First-principles data

r2SCAN + Boltzmann transport with electron-phonon scattering predicts that A15 Mo3Al (space group Pm-3n) (remark: this method missed its lab check) has a ρ_ph(295 K) of 21.3 uOhm cm and an EMFP at 295 K (ρλ product / phonon-limited resistivity) of 6.75 nm.